NH2 adsorbed on Cl-terminated Si(100)-(2×1) with one Cl per dimer atom, coverage 0.85 per nm², reacted: its N on 2 Si, inserted into a surface bond, and in the surface 1 Si-Si bond opened; rev-vdW-DF2//r2SCAN+rVV10 (remark: not checked against measurements; electrons probably enter the slab's conduction band, so it's sensitive to the cell and method; other products may be lower); reactive adsorption energy from the gas (negative if exothermic) -2.57 eV
SiO2(101) (α-cristobalite, single SiOH: 4.9 nm⁻²), Cl atom (in Cl3HHfInO2; bonded to Hf; one of 2 alike) of the adsorbed product of the step In-O-H* + HfCl4 → In-O-HfCl3* + HCl (earlier: InMe3 binds at O-H and loses Me as CH4, then H2O replaces the grafted group's Me with OH, releasing CH4 (twice)), θ = 0.61 nm⁻²; PBEsol ΔSCF on r2SCAN+rVV10 geometries (remark: not checked against measurements; the product may have lower forms); core-level Cl 2p3/2 binding-energy shift (relative to Cl bonded to Hf in gaseous HfCl4) -1.81 eV
InGaZnO4 (P2/m), tungsten substituting for indium neighboring the zinc vacancy, Ga and Zn ordered in rows, charge +2, spin 1/2, on the In site with 6 O at a mean 2.19 Å, about C1 symmetry, nucleus: W with 7 O at 1.80 to 2.38 Å, part of the defect, 4.26 Å from the atom with the most spin; DD-PBE0 on HSE06 geometries (remark: not fully relaxed); net spin on the atom (in its Voronoi cell) 0.000 electrons
amorphous In-Ga oxide (In:Ga = 1:5), O atom (bonded to 3 Ga; 3.00 Å from the defect) at interstitial H (charge -1; as a hydroxyl; nearest metals Ga at 2.4 Å, Ga at 2.7 Å, In at 2.7 Å, Ga at 2.9 Å and Ga at 3.6 Å); LAK on r2SCAN geometries (remark: such values missed their lab check; a learned potential made the glass; metals trap two of the electrons, and in HSE06 such forms are almost never as stable as charge +1; includes a lasting rearrangement of the glass); quadrupole coupling C_Q of ¹⁷O 5.00 MHz
amorphous Si2N2O network, reaction Si-O + H2 → Si-H + H-O of one molecule with one Si-O bond, scission of a representative 1.65 Å bond, with 1 O and 3 N around the attacked silicon and 2 Si subtending 115° at the leaving oxygen; PBE0-D3(BJ) on r2SCAN+rVV10 geometries (remark: the same calculation in r2SCAN+rVV10 missed its lab check on reaction energies; a learned potential made the glass; other bonds change too); reaction energy (from the free gas and the empty glass, negative if favourable) 2.08 eV
NH3* + O* → NH2* + OH* on Ru(0001) (11.8 O/nm² precoverage), in-plane cell area 1.02 nm²; optB88-vdW//rev-vdW-DF2 (remark: not checked against measurements); reaction energy (each species adsorbed separately) 0.93 eV
(0001)-oriented α-Al2O3 with a hydroxylated surface, 15.3 bridge-bonded OH per nm², reaction O-H* + SiH2(NHtBu)2 → O-SiH2(NHtBu)* + tBuNH2 (first ligand exchange), A = 1.37 nm² per surface cell; r2SCAN+rVV10; Bader charge of the reacting Si atom at the transition state 3.11 e; Bader charge of the reacting N atom at the transition state -1.46 e
TiSi2 (Fddd), lanthanum substituting for silicon, rich limits from the elemental reference phases or the onset of spontaneous vacancy formation, neglecting secondary compound phases; PBEsol on r2SCAN geometries (remark: not checked against measurements; may not be converged with the cell's size); solution energy (Ti-rich, La from bulk La) 2.22 eV; solution energy (Si-rich, La from bulk La) 3.22 eV